Q: What does PBEsol on r²SCAN geometries give for dissolved Os in Nb4N3 (I4/mmm) (element-rich limits at μi = μi(pure element) or where a vacancy formation energy reaches zero, other compounds neglected) (remark: the same calculation in r2SCAN missed its lab check)?
A: The equilibrium activation energy for diffusion by the Nb vacancy mechanism, relative to its most stable site (Nb-rich limit) is 5.28 eV and the equilibrium activation energy for diffusion by the Nb vacancy mechanism, relative to its most stable site (N-rich limit) is 3.24 eV.

Q: What does PBEsol on r²SCAN geometries give for dissolved Bi in NbN (P-6m2) (element-rich limits at μi = μi(pure element) or where a vacancy formation energy reaches zero, other compounds neglected) (remark: the same calculation in r2SCAN missed its lab check)?
A: The equilibrium activation energy for diffusion by the Nb vacancy mechanism, relative to its most stable site (Nb-rich limit) is 6.26 eV and the equilibrium activation energy for diffusion by the Nb vacancy mechanism, relative to its most stable site (N-rich limit) is 3.60 eV.

Task: estimate the r2SCAN meta-GGA result for dissolved Rh in Nb2N (P-31m) (element-rich limits at μi = μi(pure element) or where a vacancy formation energy reaches zero, other compounds neglected) (remark: this method missed its lab check).
Answer: equilibrium activation energy for diffusion by the Nb vacancy mechanism, relative to its most stable site (Nb-rich limit) 5.43 eV and equilibrium activation energy for diffusion by the Nb vacancy mechanism, relative to its most stable site (N-rich limit) 3.85 eV

Task: estimate the optB86b-vdW on r²SCAN geometries result for dissolved Rh in NbSi2 (P6222) (element-rich limits at μi = μi(pure element) or where a vacancy formation energy reaches zero, other compounds neglected) (remark: the same calculation in r2SCAN missed its lab check; this route is in doubt).
Answer: equilibrium activation energy for diffusion by the Nb vacancy mechanism, relative to its most stable site (Nb-rich limit) 8.75 eV and equilibrium activation energy for diffusion by the Nb vacancy mechanism, relative to its most stable site (Si-rich limit) 6.47 eV